Computed values

## Cr₃C(010)/InSe(0001) [P-6m2] interface
r²SCAN+rVV10 results
remark: this method failed a lab check: work of separation
work of separation: 2.29 J m-2

## Pd₃P/AlN(0001) metal-semiconductor junction
r²SCAN results
interfacial energy per unit area (γ_int): 1.75 J m-2